Calculated properties

formula & system & method & remark & pair interaction energy at an interatomic distance of 0.9 Å [eV] & pair interaction energy at an interatomic distance of 1 Å [eV] & pair interaction energy at an interatomic distance of 1.1 Å [eV] & pair interaction energy at an interatomic distance of 1.2 Å [eV] & pair interaction energy at an interatomic distance of 1.3 Å [eV] & pair interaction energy at an interatomic distance of 1.4 Å [eV] \\
\hline
neutral Y atom interacting with a neutral Xe atom in vacuum & lowest-energy state found, with respect to the isolated atoms & scalar-relativistic CCSD(T) & not checked against measurements & 408.5 & 276.3 & 192.3 & 135.9 & 96.83 & 69.55 \\